According to r²SCAN, CsTi24O6N21 (Cm, monoclinic) (face: (1 3 6)) has a {136} Wulff area fraction of 28 %.

At the the study of a defect (r²SCAN+rVV10, against HSE06's band edges) level, H_i in CuHgBeAlTe4 (P2221, orthorhombic) shows a ΔE_f of the defect at midgap under optimal growth conditions for its formation of 1.23 eV.